Computed values

We ran RPBE on the (110) surface of CaAl2C2 in P2/m (10.0 Å film) and found that its workfunction is 2.97 eV.
When a (10$\bar{1}$0) slab of BiCu in P6$_3$/mmc, No. 194 (t$_{film}$ = 3.8 Å) is calculated with PBEsol, the workfunction is 3.61 eV.
When a sheet of MoTe$_4$W is calculated with HSEsol (remark: doubtful: this k-mesh is coarse for a metal), the workfunction is 4.68 eV.
When a (110) slab of Ru$_2$TaTi in P4/mmm, No. 123 (t$_{film}$ = 6.5 Å) is calculated with PBE, the workfunction is 4.70 eV.